DFT results

CsZnAs [C2/m] by r²SCAN+rVV10 -> volume 32.0 Å³ per atom